First-principles data

[r2SCAN] BN in F-43m, Co on B's site, net spin 2 μB at charge 0 and 3 μB at charge -1 (remark: this method missed its lab check): ε(-1/0) − E_v = 1.95 eV, E_c − ε(-1/0) = 3.04 eV
[HISS] hexagonal La2O3 in P-3m1, C on O's site, net spin 1 μB at charge +1 and 2 μB at charge 0, in a metastable form at charge +1 (remark: one charge is never the lowest (negative U); a lower electronic state was found; this method missed its lab check): ε(0/+1) − E_v = 2.30 eV, E_c − ε(0/+1) = 3.60 eV
[DD-r2SCAN] m-hafnium oxide, nearest-neighbor Ta_Hf–In_Hf pair, most stable configuration of each charge state (remark: not checked against measurements): ε(0/+1) − E_v = 0.85 eV, pressure dependence of the (+1/0) level above E_V, d(E_T − E_V)/dP = -4 meV/GPa, pressure coefficient of the (+1/0) transition level relative to the conduction band, as depth below the CBM = 12 meV/GPa
[r2SCAN] alpha-quartz SiO2 in P3221, Ge on Si's site next to N on O's site, in its lowest form at each charge (remark: not checked against measurements): ε(-1/0) − E_v = 2.76 eV, pressure dependence of the (0/-1) level above E_V, d(E_T − E_V)/dP = 13 meV/GPa, pressure coefficient of the (0/-1) transition level relative to the conduction band, as depth below the CBM = 80 meV/GPa
[DD-RSH-CAM] scandium aluminum nitride (ScAl7N8) in Cm, no. 8, point defect K_Al, ordered compound, not a random alloy, Wyckoff site 2a, 4 × N at d_avg = 1.91 Å (remark: a lower state may be missing): ε(-1/0) − E_v = 2.17 eV, E_c − ε(-1/0) = 3.84 eV, ε(-2/-1) − E_v = 2.76 eV, E_c − ε(-2/-1) = 3.24 eV
[DD-PBE0 on r2SCAN geometries] single Ca atom inserted into an amorphous SiCN:H network with 21 at.% H, averaged over the lowest-energy site in each cell (remark: not checked against measurements; the glass is a bond-switching model; the guest binds to a flaw of the glass in some cells; a charge between them is left out, as it didn't stay on the guest): ε(0/+2) − E_v = 1.60 eV
[r2SCAN] c-boron arsenide, point defect Sc_B, most stable configuration of each charge state (remark: one charge would lose its carrier to a band; not checked against measurements): ε(0/+1) − E_v = -0.08 eV, pressure dependence of the (+1/0) level above E_V, d(E_T − E_V)/dP = -10 meV/GPa, pressure coefficient of the (+1/0) transition level relative to the conduction band, as depth below the CBM = 3 meV/GPa
[r2SCAN with HSE06 band edges] anosovite-type tantalum(V) nitride, point defect Rh_Ta, 8f Wyckoff site, 6 N neighbours, mean distance 2.09 Å (remark: less sure for a partly filled d or f shell; a charge may not be stable; an unsure finite-size correction): ε(+5/+6) − E_v = 0.03 eV, E_c − ε(+5/+6) = 2.25 eV
[r2SCAN] wurtzite aluminum nitride, nearest-neighbor V_Al–C_N pair, N↑ − N↓ equivalent to 1 μB at q = +1 and 0 μB at q = 0, higher-lying local minimum at q = +1 (remark: it has rearranged away from the named sites; one charge is never the lowest (negative U); the same atoms are lower as another defect; this method missed its lab check): ε(0/+1) − E_v = 1.53 eV, E_c − ε(0/+1) = 3.38 eV
[r2SCAN] cubic gallium arsenide, point defect Mo_Ga, spin-polarized, total moment 2 μB at charge state +1 and 1 μB at charge state 0 (remark: the spin is unsure; this method missed its lab check): ε(0/+1) − E_v = 0.69 eV, E_c − ε(0/+1) = 0.27 eV
[r2SCAN with HSE06 band edges] zircon-type hafnium silicate, point defect Au_Si (remark: spin-orbit coupling matters here, and is left out; less sure for a partly filled d or f shell; the host's gap may be too narrow): ε(0/+1) − E_v = 1.47 eV, E_c − ε(0/+1) = 5.77 eV, ε(-1/0) − E_v = 2.30 eV, E_c − ε(-1/0) = 4.94 eV, ε(-2/-1) − E_v = 3.63 eV, E_c − ε(-2/-1) = 3.61 eV
[HSE06] Au_ad on free-standing ML MoSi2N4 (remark: a charge is only barely stable; such values missed their lab check): ε(0/+1) − E_v = 0.11 eV, E_c − ε(0/+1) = 2.17 eV, ε(+1/0) − E_vac = -5.68 eV
[HSE06] beta-gallium oxide in C2/m, no. 12, point defect C_i (remark: a lower state may be missing; a charge may not be stable; the host's gap may be too narrow; this method missed its lab check): ε(-1/0) − E_v = 3.64 eV, E_c − ε(-1/0) = 0.57 eV, ε(-2/-1) − E_v = 3.76 eV, E_c − ε(-2/-1) = 0.45 eV
[DD-r2SCAN] quartz-type germanium dioxide, point defect N_O, spin-polarized, total moment 2 μB at charge state +1 and 1 μB at charge state 0 (remark: the same atoms are lower as another defect): ε(0/+1) − E_v = 2.71 eV, E_c − ε(0/+1) = 5.11 eV
[HISS] 4H-silicon carbide, complex of a vanadium atom occupying a Si lattice site and a Sc atom occupying a Si lattice site, both on k sites of Si, spin moment 1 μB in charge state +1 and 0 μB in charge state 0, metastable in charge state 0 (remark: this method missed its lab check): ε(0/+1) − E_v = 0.32 eV, E_c − ε(0/+1) = 3.36 eV
[r2SCAN] diamond cubic Si in Fd-3m, Zn on Si's site next to interstitial Si, net spin 1 μB at charge +1 and 0 μB at charge 0 (remark: it has rearranged away from the named sites; this method missed its lab check): ε(0/+1) − E_v = 0.39 eV, E_c − ε(0/+1) = 0.38 eV
[r2SCAN+rVV10 with HSE06 band edges] orthorhombic antimony selenide, point defect Ta_i (remark: a lower state may be missing; the guest may have taken a host atom's site; spin-orbit coupling matters here, and is left out; less sure for a partly filled d or f shell; an unsure finite-size correction): ε(+2/+5) − E_v = 0.74 eV, E_c − ε(+2/+5) = 0.67 eV
[DD-RSH-CAM] InAl3P4 in P-43m, Rh on In's site, an ordered alloy (remark: less sure for a partly filled d or f shell): ε(0/+1) − E_v = 0.80 eV, E_c − ε(0/+1) = 1.75 eV, ε(-1/0) − E_v = 1.13 eV, E_c − ε(-1/0) = 1.42 eV
[G0W0 from r2SCAN + r2SCAN+rVV10 relaxation energies] Mg3CdTe4 in P-43m, Si on Mg's site, an ordered alloy (remark: spin-orbit coupling matters here, and is left out; a charge may not be stable; the host's gap may be too narrow; not converged with the cell's size; not checked against measurements): ε(-1/0) − E_v = 3.21 eV
[DD-r2SCAN] anatase (titanium dioxide), point defect Fe_Ti, spin-polarized, total moment 4 μB at charge state +2 and 3 μB at charge state +1 (remark: the same atoms are lower as another defect; the spin is unsure; the host itself traps this carrier about as well): ε(+1/+2) − E_v = 0.93 eV, E_c − ε(+1/+2) = 3.04 eV
[r2SCAN+rVV10 with HSE06 band edges] Bi3 Sb1 Te6 in R-3m, no. 166, point defect Ru_i, atomically ordered alloy (remark: a lower state may be missing; spin-orbit coupling matters here, and is left out; a charge may not be stable; less sure for a partly filled d or f shell; this method missed its lab check): ε(0/+1) − E_v = 0.44 eV, E_c − ε(0/+1) = 0.26 eV, ε(-2/0) − E_v = 0.65 eV, E_c − ε(-2/0) = 0.05 eV
[HSE06] Mn on Zr's site in free-standing monolayer 1T-ZrSe2 (remark: the defect holds the carrier little better than the perfect sheet does; such values missed their lab check): ε(0/+2) − E_v = -0.37 eV, E_c − ε(0/+2) = 1.57 eV, ε(+2/0) − E_vac = -6.55 eV
[DD-RSH-CAM] MgZnO2 in Pmc21, Sb on Zn's site, an ordered alloy (remark: the host's gap may be too wide): ε(+1/+3) − E_v = 3.45 eV, E_c − ε(+1/+3) = 2.28 eV
[dielectric-dependent range-separated hybrid r2SCAN] Sc_Hf in free-standing monolayer 1T-HfS2 (remark: a shallow level, mostly set by the cell's size; depends on the cell's size; such values missed their lab check): ε(-1/0) − E_v = 0.67 eV, E_c − ε(-1/0) = 2.38 eV, ε(0/-1) − E_vac = -6.82 eV
[DD-r2SCAN] wurtzite zinc oxide in P6_3mc, no. 186, nearest-neighbor V_Zn–Ag_Zn pair, spin-polarized, total moment 2 μB at charge state +1 and 1 μB at charge state 0 (remark: the spin is unsure): ε(0/+1) − E_v = 0.76 eV, E_c − ε(0/+1) = 2.59 eV
[r2SCAN with HSE06 band edges] paratellurite (tellurium dioxide), substitutional erbium impurity at the tellurium site (remark: the host's gap may be too narrow; the carriers probably lie mostly on the host's atoms; this method missed its lab check; 4f levels left out): ε(+1/+2) − E_v = 0.85 eV, E_c − ε(+1/+2) = 3.31 eV, ε(-1/+1) − E_v = 0.98 eV, E_c − ε(-1/+1) = 3.19 eV
[r2SCAN+rVV10 with HSE06 band edges + a hydrogenic model with r2SCAN's band mass] gallium aluminum antimonide (GaAlSb2) in P-4m2, no. 115, point defect Be_Ga, atomically ordered alloy (remark: spin-orbit coupling matters here, and is left out; this method missed its lab check): ε(-1/0) − E_v = 0.02 eV, E_c − ε(-1/0) = 1.07 eV
[G0W0 from r2SCAN + r2SCAN relaxation energies] calcium fluoride in Fm-3m, no. 225, point defect Pb_Ca (remark: spin-orbit coupling matters here, and is left out; an unsure finite-size correction; the host's gap may be too narrow; not converged with the cell's size; not checked against measurements): ε(-3/-2) − E_v = 10.21 eV
[dielectric-dependent range-separated hybrid r2SCAN] Sb_Bi in free-standing monolayer BiOCl (remark: one charge is never the lowest in HSE06 (negative U); such values missed their lab check): ε(+1/+2) − E_v = 2.02 eV, E_c − ε(+1/+2) = 2.91 eV, ε(+2/+1) − E_vac = -6.79 eV, ε(0/+1) − E_v = 1.32 eV, E_c − ε(0/+1) = 3.61 eV, ε(+1/0) − E_vac = -7.48 eV
[r2SCAN] zinc-blende indium phosphide, nearest-neighbor V_P–Si_In pair, most stable configuration of each charge state: ε(0/+1) − E_v = 0.56 eV, pressure dependence of the (+1/0) level above E_V, d(E_T − E_V)/dP = -28 meV/GPa, pressure coefficient of the (+1/0) transition level relative to the conduction band, as depth below the CBM = 114 meV/GPa
[DD-r2SCAN] β-Si3N4 in P63/m, vacancy of Si next to interstitial H, net spin 0 μB at charge -1 and 1 μB at charge -2, in a metastable form at charge -2 (remark: one charge is never the lowest (negative U)): ε(-2/-1) − E_v = 2.85 eV, E_c − ε(-2/-1) = 4.10 eV
[HSE06] interstitial Cl inside the layer in free-standing monolayer ZrNCl (β) (remark: the same atoms are lower as another defect; its charges may be different centres; such values missed their lab check): ε(0/+1) − E_v = 1.72 eV, E_c − ε(0/+1) = 1.17 eV, ε(+1/0) − E_vac = -5.71 eV, ε(-1/0) − E_v = 2.63 eV, E_c − ε(-1/0) = 0.26 eV, ε(0/-1) − E_vac = -4.79 eV